First-principles data

Crystal & Symmetry & Method & Density [g/cm³] & Mean distance to the nearest neighbour [Å] & Lattice constant a [Å] & Lattice constant c [Å] & Mean distance from the As site to its 4 nearest neighbours [Å] \\
\hline
rhombohedral Al2Ga2As3Sb & R3m, No. 160 & DFT-r2SCAN & 4.590 & 2.478 & 4.102 & 40.21 & 2.486 \\